Formula & Case & Theory & Remark & Result \\
\hline
gaseous BMe2(Me-amd) & name: (N,N'-dimethylacetamidinato)dimethylborane & PBE0-D3(BJ)//ωB97X-D3(BJ) & not checked against measurements; the ion is at best metastable & anion VDE 0.55 eV \\
Ta(NtBu)(NEt2)3 adsorbed on hydroxylated bixbyite In2O3(111), with 3.4 bridging OH per nm² & adsorbed as the whole molecule, 0.56 per square nanometre & rev-vdW-DF2//r²SCAN+rVV10 & not checked against measurements & adsorption energy (negative if bound) -1.21 eV \\
bcc W Σ3(110) twist GB with B solute & 1.17 solute atoms/nm² & RPBE & the same calculation in r2SCAN missed its lab check & lowest segregation energy E$_{seg}$,min with respect to the most stable solute site in bulk W (negative if bound) -1.50 eV \\
Si-I & interstitial Ni neighboring a substitutional In impurity, total magnetic moment 0 μB for q = +1 and 1 μB for q = 0 & HISS & - & mass-weighted atomic displacement between the relaxed +1 and 0 charge states 1.61 amu^½ Å; largest atom displacement on changing charge state, +1/0 0.10 angstrom \\